{"compound": "CdZnO2 (cadmium zinc oxide)", "space_group": "P3m1", "method": "r²SCAN", "electronic part of the relative permittivity (εel)": 6.04, "ionic part of the relative permittivity": 5.39, "refractive index": 2.46, "optical anisotropy Δn": 0.027, "below-gap reflectance": 0.178, "electronic polarizability αe [Å³ per formula unit]": 8.33}
{"compound": "ZrSe2S", "space_group": "P21/m", "method": "HSE", "electronic part of the relative permittivity (εel)": 8.38, "refractive index": 2.89, "optical anisotropy Δn": 0.792, "below-gap reflectance": 0.237, "electronic polarizability αe [Å³ per formula unit]": 15.4}
{"compound": "Ba2Zn3F10 (barium zinc fluoride)", "space_group": "C2/m", "method": "r²SCAN", "remark": "has imaginary modes", "electronic part of the relative permittivity (εel)": 2.46, "refractive index": 1.57, "optical anisotropy Δn": 0.012, "below-gap reflectance": 0.049, "electronic polarizability αe [Å³ per formula unit]": 16.0, "ωLO,max [1/cm]": 505}
{"compound": "RhPSe", "space_group": "P213", "method": "HSE", "electronic part of the relative permittivity (εel)": 15.5, "refractive index": 3.94, "optical anisotropy Δn": 0.000, "below-gap reflectance": 0.354, "electronic polarizability αe [Å³ per formula unit]": 9.78}
{"compound": "U2O(PO4)2 (diuranium oxide phosphate)", "space_group": "Cmce", "method": "HSE", "electronic part of the relative permittivity (εel)": 3.04, "refractive index": 1.74, "optical anisotropy Δn": 0.099, "below-gap reflectance": 0.073, "electronic polarizability αe [Å³ per formula unit]": 19.8}
{"compound": "tugtupite (Na4BeAlSi4O12Cl)", "method": "HSE", "electronic part of the relative permittivity (εel)": 2.20, "refractive index": 1.48, "optical anisotropy Δn": 0.003, "below-gap reflectance": 0.038, "electronic polarizability αe [Å³ per formula unit]": 22.5, "experimental value": "refractive index = 1.495 (tugtupite, at 589 nm), size of the birefringence = 0.006 (tugtupite, single crystal, at 589 nm)"}
{"compound": "Ba2SiTe2Se2", "space_group": "P21/m", "method": "HSE", "electronic part of the relative permittivity (εel)": 5.70, "refractive index": 2.39, "optical anisotropy Δn": 0.077, "below-gap reflectance": 0.168, "electronic polarizability αe [Å³ per formula unit]": 33.9}
{"compound": "Mg6FeO8 (magnesium iron oxide)", "space_group": "Fm-3m", "method": "r²SCAN+U and HSE06", "electronic part of the relative permittivity (εel)": 3.42, "ionic part of the relative permittivity": 5.20, "refractive index": 1.85, "optical anisotropy Δn": 0.000, "below-gap reflectance": 0.089, "electronic polarizability αe [Å³ per formula unit]": 15.5}